{"formula": "orthorhombic TiSi₂", "sg": "#63", "case": "freestanding (110) thin film (t = 1.14 nm), 20-atomic-layer slab with two Si-terminated surfaces, each cleaved 0.40 Å above the underlying Si layer", "xc": "RPBE on rescaled r2SCAN geometries", "electronic density of states at the Fermi energy, N(EF) [states/(eV atom)]": 0.492}
{"formula": "Ru", "sg": "P63/mmc", "case": "randomly placed Zn atoms on Ru sites, 3.1 per 100 lattice sites", "xc": "LDA on PBEsol geometries", "electronic density of states at the Fermi energy, N(EF) [states/(eV atom)]": 0.83}